Calculated properties

The neutral Vac_{Sr} defect in SrPbTi2O6 (C2/m, monoclinic) (40-site supercell) was studied in DFT-HSE06, where its mean outward displacement of first-shell atoms from the defect site equals 0.096 angstrom and its maximum host-atom displacement equals 0.497 angstrom.